DFT results

HSE predicts that P at the O position (site 2 of 8) in ordered Hf0.75Zr0.25O2 (space group Pm) (1 in 16) has a theoretical E_gap (HOMO-LUMO) of 1.513 eV, a total spin moment per cell of 1 μB and a largest single-site spin moment (m_max) of 0.435 μB. PET-OMat-S (machine-learned potential) predicts that Zn at the Ge position in calcium ruthenium germanide Ca3Ru4Ge4 (space group I-43m) (1 in 12) has a substitution energy of 1.56 eV.